Simulation summary

HSE06 ΔSCF on r²SCAN+rVV10 geometries predicts that a Hf atom (in C9H16HfN2; bonded to 2 N and 6 C, and to 2 O of the surface) of the adsorbed product of the step O-Hf(C5H5)(NMe2)2* + O → O-Hf(C5H5)(NMe2)(NMeCH2)* + OH (earlier: HfCp(NMe2)3 binds at O-H and loses NMe2 as HNMe2) on surface-hydroxylated m-HfO$_{2}$($\bar{1}$11) (2.3 OH_t and 2.3 OH_br per nm²) (adsorbed at an areal density of 0.76/nm²) (remark: not checked against measurements; the product may have lower forms; less sure for a transition metal in a compound) has a core-level Hf 4f7/2 binding-energy shift (relative to Hf bonded to 3 N and 5 C in gaseous HfCp(NMe2)3) of 0.48 eV.